* CH adsorbed on a (111) iridium surface already carrying 7.8 CH per square nanometer, supercell area of 1.03 nm²: rev-vdW-DF2 minimum bond length from adsorbed-species carbon to surface iridium 2.00 angstrom, internal C-H bond length of the adsorbate 1.10 angstrom